Computed values

1. monoclinic ZrO$_{2}$, yttrium dopant on a zirconium site, charge 0, spin 1/2, about C1 symmetry, nucleus: O with 2 Zr at 2.00 to 2.12 Å and 1 Y at 2.17 Å, 2.89 Å from the atom with the most spin: HSE06 (remark: a lower, rearranged state exists) ¹⁷O A-tensor eigenvalue of smallest magnitude -0.33 MHz, ¹⁷O principal hyperfine coupling constant (middle by magnitude) -0.63 MHz, ¹⁷O A-tensor eigenvalue of largest magnitude -16.3 MHz, core spin-polarisation contribution to A$_{iso}$(¹⁷O) 4.33 MHz
2. β-Ga$_{2}$O$_{3}$ [C2/m], pair made of a calcium dopant on a gallium site and interstitial gallium, charge +1, spin 1/2, on the Ga site with 6 O at a mean 2.00 Å, about C1 symmetry, nucleus: O with 3 Ga at 1.82 to 1.84 Å, 1.82 Å from the atom with the most spin: HSE06 (remark: this charge is never the stable one) ¹⁷O A-tensor eigenvalue of smallest magnitude -75.3 MHz, ¹⁷O principal hyperfine coupling constant (middle by magnitude) -75.3 MHz, ¹⁷O A-tensor eigenvalue of largest magnitude -99.1 MHz, core spin-polarisation contribution to A$_{iso}$(¹⁷O) 4.92 MHz
3. monoclinic HfO2 [P21/c], Nb on Hf's site next to Zr on Hf's site, charge -1, spin 1, about C1 symmetry, nucleus: O with 3 Hf at 2.12 to 2.20 Å and 1 Nb at 2.25 Å, 2.25 Å from the atom with the most spin: HSE06 ¹⁷O A-tensor eigenvalue of smallest magnitude 0.23 MHz, ¹⁷O principal hyperfine coupling constant (middle by magnitude) 1.04 MHz, ¹⁷O A-tensor eigenvalue of largest magnitude 3.74 MHz, core spin-polarisation contribution to A$_{iso}$(¹⁷O) 0.64 MHz
4. alpha-Al2O3 [R-3c], Mo on Al's site, charge -1, spin 1, about C3 symmetry, nucleus: O with 3 Al at 1.80 to 1.93 Å and 1 Mo at 2.10 Å, 2.1 Å from the atom with the most spin, mean of 3 alike: HSE06 ¹⁷O A-tensor eigenvalue of smallest magnitude -0.43 MHz, ¹⁷O principal hyperfine coupling constant (middle by magnitude) -2.77 MHz, ¹⁷O A-tensor eigenvalue of largest magnitude 3.48 MHz, core spin-polarisation contribution to A$_{iso}$(¹⁷O) 1.49 MHz
5. HfZrO$_{4}$ [Pc], pair made of a tungsten dopant on a hafnium site and interstitial hydrogen, polar orthorhombic phase, Hf and Zr in alternate (001) planes, charge -1, spin 1, about C1 symmetry, nucleus: O with 1 W at 2.14 Å, 2 Zr at 2.14 to 2.23 Å and 1 Hf at 2.28 Å, 2.14 Å from the atom with the most spin: HSE06 ¹⁷O A-tensor eigenvalue of smallest magnitude 0.17 MHz, ¹⁷O principal hyperfine coupling constant (middle by magnitude) -6.88 MHz, ¹⁷O A-tensor eigenvalue of largest magnitude -10.8 MHz, core spin-polarisation contribution to A$_{iso}$(¹⁷O) 2.90 MHz